First-principles data

| Compound | System | Theory | Remark | Energy of the proposed path's top less that on the clean surface, both relative to the gas [eV] |
|---|---|---|---|---|
| reaction Mo((CH3)3CN)2Cl2* → Mo((CH3)3CN)2Cl* + Cl* on Mo(110) precovered with 9.1 NH per nm² | cell cross-section 1.75 nm^2 | r²SCAN+rVV10//rev-vdW-DF2 | the same calculation in rev-vdW-DF2 missed its lab check on clean surfaces' barriers; the layer has a lower arrangement that the search missed; the barrier may be far too high, as the path may not begin at the reactant's lowest pose; no saddle was found on the path; the clean surface's value is doubtful | 2.43 |
| the reaction Si2H6* → SiH3SiH2* + H* on Co/Si-terminated CoSi(100) precovered with 3.4 CO per nm² | 1.17 nm² cell | RPBE//rev-vdW-DF2 | no saddle was found on the path; the clean surface's value is doubtful | -0.15 |